Computed values

formula  symmetry  case  method  electronic density of states near the Fermi level (within about 0.4 eV) [states/eV per atom]
ordered Hf₀.₅Zr₀.₅C  P4/mmm  Sc-on-Zr substitution, substitution level 1/8  PBEsol  0.159